Computed values

formula, system, method, remark, result
MoO2I2* dissociation to MoO2I* + I* on I/Mo(321) with an initial coverage of 5.4 I atoms/nm², cell cross-section 1.11 nm^2, harmonic transition-state theory on r2SCAN+rVV10//rev-vdW-DF2, "the same calculation in rev-vdW-DF2 missed its lab check on clean surfaces' barriers; the layer rearranges into a higher form than its reference, and a lower one may exist; the saddle has no imaginary mode on a rigid slab; may be too fast, as any rise to the separated fragments isn't counted", log10 k_fwd (s⁻¹) at 200 °C -3.9; log10 k_fwd (s⁻¹) at 300 °C -1.0; log10 k_fwd (s⁻¹) at 400 °C 1.1
dissociation of TaF5* into TaF4* and F* on the Si-terminated TaSi2(10-12) surface precovered with 11.8 Si atoms/nm², cell cross-section 1.53 nm^2, harmonic transition-state theory on RPBE//rev-vdW-DF2, "may be too fast, as any rise to the separated fragments isn't counted", "log10 k_fwd (s⁻¹) at 200 °C 8.7; log10 k_fwd (s⁻¹) at 300 °C 9.2; log10 k_fwd (s⁻¹) at 400 °C 9.6; log10 γ at 300 °C, γ = reaction probability per gas-surface collision -5.3"
reaction IrCp(CO)2* → Ir(cyclo[CCHCHCHCH])(CO)2* + H* on Ir(111) precovered with 5.6 CO per nm², cell cross-section 1.61 nm^2, harmonic transition-state theory on RPBE//rev-vdW-DF2, "an adsorbate's ring lies on the surface, and has nearly left its metal; may be too fast, as any rise to the separated fragments isn't counted; the reactant is unbound in this method, so this means little", log10 k_fwd (s⁻¹) at 200 °C 8.2; log10 k_fwd (s⁻¹) at 300 °C 9.2; log10 k_fwd (s⁻¹) at 400 °C 9.9
reaction Ru(Me-amd)2(CO)2* → Ru(Me-amd)2(CO)* + CO* on Ru(0001) precovered with 23.9 B per nm², "1.59 nm² cell, Me-amd: N,N'-dimethylacetamidinate", harmonic transition-state theory on rev-vdW-DF2, "this method missed its lab check on clean surfaces' barriers; the surface itself rearranges; the barrier may be too high, as the path starts above the reactants' lowest state; the search may have missed a lower arrangement of the layer; may be too fast, as any rise to the separated fragments isn't counted", log10 k_fwd (s⁻¹) at 200 °C -18.4; log10 k_fwd (s⁻¹) at 300 °C -13.0; log10 k_fwd (s⁻¹) at 400 °C -9.3
the reaction Co(CH2CHCH2)(CO)3* → Co(CO)3* + CH2CHCH2* on Si-terminated CoSi2(111) precovered with 5.4 CH3 per nm², 1.49 nm² cell, harmonic transition-state theory on rev-vdW-DF2, "this method missed its lab check on clean surfaces' barriers; the surface itself rearranges; the barrier may be far too high, as the path may not begin at the reactant's lowest pose; a lower path may have been missed; may be too fast, as any rise to the separated fragments isn't counted", log10 k_fwd (s⁻¹) at 200 °C -6.1; log10 k_fwd (s⁻¹) at 300 °C -2.2; log10 k_fwd (s⁻¹) at 400 °C 0.6
reaction Rh(cod)(Cp)* → Rh(cod)* + (Cp)* on Rh(111) precovered with 7.6 O per nm², "1.57 nm² cell, cod: 1,5-cyclooctadiene", harmonic transition-state theory on r2SCAN+rVV10//rev-vdW-DF2, "the same calculation in rev-vdW-DF2 missed its lab check on clean surfaces' barriers; the layer rearranges into a higher form than its reference, and a lower one may exist; the layer has a lower arrangement that the search missed; the energy of spin polarization is rev-vdW-DF2's; the search may have missed a lower arrangement of the layer; the path may rise further; only an estimate, as no saddle converged; the slab's lower magnetic state isn't used; may be too fast, as any rise to the separated fragments isn't counted", log10 k_fwd (s⁻¹) at 200 °C 1.7; log10 k_fwd (s⁻¹) at 300 °C 3.8; log10 k_fwd (s⁻¹) at 400 °C 5.2
reaction Cu(CF3C(O)CC(CF3)O)(vtms)* → Cu(vtms)* + CF3C(O)CC(CF3)O* on Al/Cu-terminated η2-CuAl(001) (axes b < c < a), "vtms: vinyltrimethylsilane, SiC5H12", harmonic transition-state theory on r2SCAN+rVV10//rev-vdW-DF2, the same calculation in rev-vdW-DF2 missed its lab check on barriers, "log10 k_fwd (s⁻¹) at 200 °C 11.4; log10 k_fwd (s⁻¹) at 300 °C 11.6; log10 k_fwd (s⁻¹) at 400 °C 11.8; log10 of the site-normalized backward rate constant in s⁻¹ at unit coverages, 300 °C 5.2"
AlH(CH3)2* dissociating to Al(CH3)2* + H* on Al/Cu-terminated θ-CuAl2(101), -, harmonic transition-state theory on optB88-vdW//rev-vdW-DF2, the same calculation in rev-vdW-DF2 missed its lab check on barriers; it probably has a faster way to split, "log10 k_fwd (s⁻¹) at 200 °C 12.4; log10 k_fwd (s⁻¹) at 300 °C 12.7; log10 k_fwd (s⁻¹) at 400 °C 12.8; log10 of the site-normalized backward rate constant in s⁻¹ at unit coverages, 300 °C 11.1; log10 γ at 300 °C, γ = reaction probability per gas-surface collision 0.0"
cyclo[C(CH2CH3)CH2CH2CH2CH]* → cyclo[C(CH2CH3)CH2CH2CHCH]* + H* on the Al-terminated (100) surface of NiAl, -, harmonic transition-state theory on rev-vdW-DF2, this method missed its lab check on barriers, "log10 k_fwd (s⁻¹) at 200 °C 5.1; log10 k_fwd (s⁻¹) at 300 °C 6.5; log10 k_fwd (s⁻¹) at 400 °C 7.5; log10 of the site-normalized backward rate constant in s⁻¹ at unit coverages, 300 °C 2.6; log10 γ at 300 °C, γ = reaction probability per gas-surface collision 0.0"